First-principles data

single Co adatom on Cu(100) with Al in a quarter of its top layer by r2SCAN+rVV10 (remark: the added element's arrangement is assumed) -> distance to the closest Cu atom at the transition state for the easiest surface hop 2.29 Å, elevation above the unadsorbed surface's outermost atom at the activated state of the easiest hop 1.81 Å, net atomic charge from Bader analysis at the saddle of the easiest hop -0.21 e, abs(m<sub>s</sub>) of the adatom from Hirshfeld partitioning, saddle point of the lowest-barrier hop 2.11 μB